Calculated properties

Calculations on Ba₃GeO (#221) with mTASK (remark: doubtful: the gap is so narrow that the bands may be inverted) yield a mh* (harmonic average over directions) of 0.079 m0.

With r²SCAN, we obtain for In₂Al₃As₃Sb₂ (#44) (+1% biaxial strain in the (001) plane) a mh* (harmonic average over directions) of 0.170 m0, an energy relative to the unstrained structure of 1.498 meV atom⁻¹ and an average in-plane stress (σxx + σyy)/2 (tensile > 0) of 0.872 GPa.

Calculations on C₁₇H₁₀N₅O₈Te₄ (#2) with r²SCAN+D3(BJ) (remark: doubtful: the cell isn't fully relaxed) yield a mh* (harmonic average over directions) of 1.146 m0.

Calculations on SrTlO₆Br (#149) with GGA-PBEsol (remark: doubtful: two programs disagree under PBEsol) yield a mh* (harmonic average over directions) of 5.449 m0.

With N12, we obtain for Ga4B3N6P (R3m) a mh* (harmonic average over directions) of 0.408 m0.

Calculations on InGaS₃ (#169) (-4.5% uniaxial strain along [0001]) with GGA-PBEsol yield a mh* (harmonic average over directions) of 1.321 m0, an energy relative to the unstrained structure of 8.155 meV atom⁻¹ and a tension-positive uniaxial stress of -2.415 GPa.

With r²SCAN, we obtain for α-GeSe (Pnma) (+1.5% uniaxial strain along [010], other dimensions held) (remark: doubtful) a mh* (harmonic average over directions) of 1.286 m0.

With GLLB-SC, we obtain for Cd₄Mg₃ZnS₂Te₆ (#8) (+4.5% shear strain between [010] and [100]) a mh* (harmonic average over directions) of 0.359 m0.